Calculated properties

crystal	symmetry	case	experiment	functional	remark	result
WC-type vanadium nitride	-	-	-	GGA-PBEsol	-	softest optical mode frequency at q = 0 (negative if unstable) 577.2 cm-1
rhombohedral ordered Hf0.5Zr0.5O2	#166	-	-	MACE-MPA-0 (machine-learned potential)	-	softest optical mode frequency at q = 0 (negative if unstable) 91.02 cm-1
orthorhombic MgZnH3F	#38	-	-	PET-MAD-S 1.6 (machine-learned potential)	-	softest optical mode frequency at q = 0 (negative if unstable) 83.83 cm-1
hexagonal Ta2NbN3	#174	-	-	GGA-PBE	-	softest optical mode frequency at q = 0 (negative if unstable) 147.3 cm-1
ScInN2	P4/mmm	+1% uniaxial strain along [001], other dimensions held	-	PET-MAD-S 1.6 (machine-learned potential)	-	softest optical mode frequency at q = 0 (negative if unstable) 167.8 cm-1
HfSiO4	F-43m	-1.2% uniaxial strain along [111]	unstrained HfSiO4 (phase not stated): electronic permittivity 3.8	GGA-PBEsol	-	softest optical mode frequency at q = 0 (negative if unstable) 36.48 cm-1; mean high-frequency relative permittivity 2.243
trigonal InAl2Sb3	#156	at p = 4.5 GPa	-	LDA	-	softest optical mode frequency at q = 0 (negative if unstable) 30.23 cm-1
hexagonal CrNb3C2N2	#187	-	-	GGA-PBE	not the ground state	softest optical mode frequency at q = 0 (negative if unstable) 74.49 cm-1
monoclinic PdPtNi2	#10	-	-	SevenNet-0 (machine-learned potential)	-	softest optical mode frequency at q = 0 (negative if unstable) 46.48 cm-1
Li3Bi	P63/mmc	-	-	GGA-PBEsol	-	softest optical mode frequency at q = 0 (negative if unstable) 38.03 cm-1
Cd2AsI	R3m	-	-	PBE+D3(BJ)	-	softest optical mode frequency at q = 0 (negative if unstable) 28.67 cm-1
cubic CaPb3	#221	-	-	GGA-PBEsol	-	softest optical mode frequency at q = 0 (negative if unstable) 42.71 cm-1